Simulation summary

## ordered In0.5Ga0.5S (P63mc, No. 186)
vdW-DF-cx results
minimum optical phonon frequency ω_min at the Γ point (imaginary modes negative): 20.73 cm⁻¹

## CsTe2O6 (Fd-3m, No. 227)
DFT (PBE) results
minimum optical phonon frequency ω_min at the Γ point (imaginary modes negative): 51.06 cm⁻¹

## tetragonal BTO, biaxially strained by +3% in the (100) plane, cell otherwise fixed
DFT (PBEsol) results
minimum optical phonon frequency ω_min at the Γ point (imaginary modes negative): -243.7 cm⁻¹

## C15 W2Zr, (001) plane strained biaxially by -3.6%
DFT (PBE) results
minimum optical phonon frequency ω_min at the Γ point (imaginary modes negative): 132.7 cm⁻¹

## spinel CdGa2O4 (Fd-3m)
MACE-MPA-0 (machine-learned potential) results
minimum optical phonon frequency ω_min at the Γ point (imaginary modes negative): 122.0 cm⁻¹

## Al2PAs (P-4m2)
DFT (PBEsol) results
minimum optical phonon frequency ω_min at the Γ point (imaginary modes negative): 114.1 cm⁻¹
average electronic part of the relative permittivity: 8.907
orientationally averaged refractive index in the long-wavelength limit: 2.984

## ZrO2 (P42/nmc), at 7.5 GPa
DFT (PBEsol) results
minimum optical phonon frequency ω_min at the Γ point (imaginary modes negative): 146.9 cm⁻¹

## ZnPbTe2, freestanding sheet, +1% in-plane biaxial strain
PET-MAD-S 1.6 (machine-learned potential) results
minimum optical phonon frequency ω_min at the Γ point (imaginary modes negative): 22.25 cm⁻¹